formula  space group  system  functional  result
rhombohedral Ni4Ti3  R-3  Li_{Ti}, 1 in 12  HISS  density of states within about 0.4 eV of the Fermi level 0.492 states/eV per atom
CrVO4-type InPO4  -  Hg_{In}, 1 in 8  GGA-PBEsol  net spin moment of the cell 0.926 μB; largest spin moment on one atom 0.167 μB